DFT results

When Be on Si's site next to P on C's site in 4H-SiC (space group P63mc) (4H polytype, charge +1, on the Si site with 4 C at 1.89 to 1.90 Å and the C site with 4 Si at 1.89 Å) is calculated with r²SCAN (remark: such values missed their lab check; the ground state's spin is unsure; the frozen core may make Si's shifts 10 to 20% too large), the Si 2p BE shift vs. defect-free bulk in the initial-state approximation (single atom 3.6 Å from the defect centre, higher-valued of 2 environments at this distance) is 0.44 eV.